{"compound": "2D MoS₂ (one layer) with added Cl at 2.9 nm⁻²", "system": "recoil ejection of MoCl3 from the surface, kick along the outward normal to the group MoCl3 as a whole, which has 2 Mo-S bonds to the surface and whose Mo lies 2.06 Å below the highest atom, 1.40 nm² cell at 0 K, one trajectory after a recoil of 1.534 eV, the departing fragment being the kicked atoms with any ligands that hung on them, less any that have broken away", "method": "r2SCAN molecular dynamics", "spin moment integrated in the departing fragment's atomic spheres at 45.73 fs [μB]": 1.80, "spin moment integrated in the departing fragment's atomic spheres at 117.92 fs [μB]": 1.65, "spin moment integrated in the departing fragment's atomic spheres at 245.32 fs [μB]": 0.97}
{"compound": "α-cristobalite SiO₂(101) with 4.9 silicon–hydrogen bonds per nm²", "system": "recoil ejection of Si from the surface, kick along the outward normal to the Si atom, which has 4 Si-O bonds to the surface and lies 2.36 Å below the highest atom, 1.63 nm² cell at 0 K, one trajectory after a recoil of 30.41 eV, the departing fragment being the kicked atoms with any ligands that hung on them, less any that have broken away", "method": "r2SCAN molecular dynamics", "spin moment integrated in the departing fragment's atomic spheres at 3.82 fs [μB]": 0.00, "spin moment integrated in the departing fragment's atomic spheres at 8.07 fs [μB]": 0.18, "spin moment integrated in the departing fragment's atomic spheres at 11.82 fs [μB]": 0.29, "spin moment integrated in the departing fragment's atomic spheres at 16.7 fs [μB]": 0.08, "spin moment integrated in the departing fragment's atomic spheres at 22.28 fs [μB]": 0.02, "spin moment integrated in the departing fragment's atomic spheres at 28.88 fs [μB]": 0.05}
{"compound": "rearranged form of amorphous HfO2 with F, then modified (O replaced by 2 F: 1.7 per nm²)", "system": "recoil ejection of HfF from the surface, kick along the outward normal to the group HfF as a whole, which has 5 Hf-O and 2 Hf-F bonds to the surface and whose Hf lies 3.35 Å below the highest atom, 1.19 nm² cell at 0 K, one trajectory after a recoil of 18.64 eV, the departing fragment being the kicked atoms with any ligands that hung on them, less any that have broken away", "method": "r2SCAN molecular dynamics", "remark": "may be off, as the trajectory didn't conserve energy well; a learned potential made the glass", "spin moment integrated in the departing fragment's atomic spheres at 13.77 fs [μB]": 0.00, "spin moment integrated in the departing fragment's atomic spheres at 25.37 fs [μB]": 0.00, "spin moment integrated in the departing fragment's atomic spheres at 39.99 fs [μB]": 0.00, "spin moment integrated in the departing fragment's atomic spheres at 57.12 fs [μB]": 0.00, "spin moment integrated in the departing fragment's atomic spheres at 76.79 fs [μB]": 0.00, "spin moment integrated in the departing fragment's atomic spheres at 96.63 fs [μB]": 0.00}
{"compound": "(111)-oriented aluminum with 14.5 × 10¹⁴ chlorine atoms/cm² added to its bare surface", "system": "recoil ejection of Al2Cl6 from the surface, kick along the outward normal to the group Al2Cl6 as a whole, which has 1 Al-Cl bond to the surface and whose Al lies 1.21 Å below the highest atom, 0.83 nm² cell at 0 K, one trajectory after a recoil of 4.544 eV, the departing fragment being the kicked atoms with any ligands that hung on them, less any that have broken away", "method": "r2SCAN molecular dynamics", "remark": "the fragment may still share charge with the slab where its flight was stopped", "spin moment integrated in the departing fragment's atomic spheres at 268.88 fs [μB]": 0.00, "spin moment integrated in the departing fragment's atomic spheres at 315.63 fs [μB]": 0.00, "spin moment integrated in the departing fragment's atomic spheres at 366.27 fs [μB]": 0.00}
{"compound": "OH-terminated a-InGaZnO₄, reconstructed, with 6.9 Br/nm² substituted for OH", "system": "recoil ejection of ZnBr from the surface, kick along the outward normal to the group ZnBr as a whole with ligands that it shared with its neighbours, which has 2 Zn-O, 1 Zn-Br, 1 Br-In and 1 Br-Zn bonds to the surface and whose Zn lies 1.66 Å below the highest atom, 1.16 nm² cell at 0 K, one trajectory after a recoil of 4.775 eV, the departing fragment being the kicked atoms with any ligands that hung on them, less any that have broken away", "method": "r2SCAN molecular dynamics", "remark": "may be off, as the trajectory didn't conserve energy well; a learned potential made the glass", "spin moment integrated in the departing fragment's atomic spheres at 23.04 fs [μB]": 0.00, "spin moment integrated in the departing fragment's atomic spheres at 44.04 fs [μB]": 0.00, "spin moment integrated in the departing fragment's atomic spheres at 74.04 fs [μB]": 0.00, "spin moment integrated in the departing fragment's atomic spheres at 104.04 fs [μB]": 0.00, "spin moment integrated in the departing fragment's atomic spheres at 140.04 fs [μB]": 0.00, "spin moment integrated in the departing fragment's atomic spheres at 179.04 fs [μB]": 0.00}
{"compound": "(110)-oriented tungsten with 3.5 × 10¹⁴ hydrogen atoms/cm² added to its bare surface", "system": "recoil ejection of WH from the surface, kick along the outward normal to the group WH as a whole with ligands that it shared with its neighbours, which has 10 W-W and 2 H-W bonds to the surface and whose W lies 1.06 Å below the highest atom, 0.85 nm² cell at 0 K, one trajectory after a recoil of 10.88 eV, the departing fragment being the kicked atoms with any ligands that hung on them, less any that have broken away", "method": "r2SCAN molecular dynamics", "spin moment integrated in the departing fragment's atomic spheres at 16.19 fs [μB]": 0.00, "spin moment integrated in the departing fragment's atomic spheres at 31.59 fs [μB]": 1.37, "spin moment integrated in the departing fragment's atomic spheres at 51.39 fs [μB]": 2.24, "spin moment integrated in the departing fragment's atomic spheres at 71.19 fs [μB]": 3.33, "spin moment integrated in the departing fragment's atomic spheres at 97.04 fs [μB]": 3.88, "spin moment integrated in the departing fragment's atomic spheres at 131.55 fs [μB]": 4.18}